Calculated properties

substitutional indium impurity at the amorphous-Co$_{0.50}$Si$_{0.50}$-on-Si contact (sample 1, atomic plane 1, Si site 2, first shell of 3 Co and 4 Si) / r2SCAN / volume added by the dopant: 5.05 Å³ / energy left once the dopant is taken out: 0.00017 eV / volume change left once the dopant is taken out, in size: 0.12 Å³
substitutional Se on Ge site 3 of plane 4, with 1 Ge and 3 Si nearest neighbors, in sample 4 of an amorphous Ti$_{0.33}$(Si,Ge)0.67 contact to Si$_{0.5}$Ge$_{0.5}$ / r2SCAN / volume added by the dopant: 5.04 Å³ / energy left once the dopant is taken out: 0.00079 eV / volume change left once the dopant is taken out, in size: 0.21 Å³
substitutional carbon impurity at the amorphous-Ti$_{0.50}$Si$_{0.50}$-on-Si contact (sample 4, atomic plane 1, Si site 1, first shell of 1 Ti and 4 Si) / r2SCAN / volume added by the dopant: -7.05 Å³ / energy left once the dopant is taken out: 2e-05 eV / volume change left once the dopant is taken out, in size: 0.12 Å³
As for Si in plane 1 (site 1, with 3 Ti, 2 Ge and 1 Si as neighbours) at a contact of amorphous Ti0.62(Si,Ge)0.38 on Si0.5Ge0.5, sample 3 / r2SCAN / volume added by the dopant: 2.03 Å³ / energy left once the dopant is taken out: 0.0019 eV / volume change left once the dopant is taken out, in size: 0.16 Å³
As_Si at the a-Co$_{0.50}$Si$_{0.50}$/Si contact (plane 2, site 1, 4 Si neighbours, sample 2) / r2SCAN / volume added by the dopant: 1.99 Å³ / energy left once the dopant is taken out: 0.00011 eV / volume change left once the dopant is taken out, in size: 0.00034 Å³
Sb for Si in plane 2 (site 3, with 1 Ti, 3 Ge and 1 Si as neighbours) at a contact of amorphous Ti0.33(Si,Ge)0.67 on Si0.5Ge0.5, sample 4 / r2SCAN / volume added by the dopant: 10.4 Å³ / energy left once the dopant is taken out: 0.0016 eV / volume change left once the dopant is taken out, in size: 0.030 Å³
Al_Si at the a-Ti$_{0.50}$Si$_{0.50}$/Si contact (plane 5, site 2, 4 Si neighbours, sample 20) / r2SCAN / volume added by the dopant: 2.35 Å³ / energy left once the dopant is taken out: 0.00045 eV / volume change left once the dopant is taken out, in size: 0.20 Å³
S replacing Si in atomic layer 5 of the interface between amorphous Ti$_{0.50}$(Si,Ge)0.50 and Si$_{0.5}$Ge$_{0.5}$ (site 4, coordinated to 4 Si, wide sample 5) / r2SCAN / volume added by the dopant: 3.79 Å³ / energy left once the dopant is taken out: 0.00035 eV / volume change left once the dopant is taken out, in size: 0.24 Å³